Calculated properties

## a-InGaZnO4 obtained at a quenching rate of 3 K ps⁻¹, O atom (neighbours Ga at 1.82 Å (which has 4 O), Ga at 1.84 Å (4 O), In at 2.23 Å (6 O); 2.35 Å from the defect) at interstitial H (charge -1; as H on metal; nearest metals Ga at 1.6 Å, Zn at 2.0 Å, Ga at 2.7 Å, Ga at 2.8 Å and Zn at 3.0 Å)
LAK ΔSCF on r2SCAN geometries results
remark: not checked against measurements; a learned potential made the glass; usually not the lowest form at this charge; without the cell's charged background, about 0.2 eV higher per unit of positive charge
core-level O 1s binding-energy shift (relative to its element's mean in the defect-free film): -0.01 eV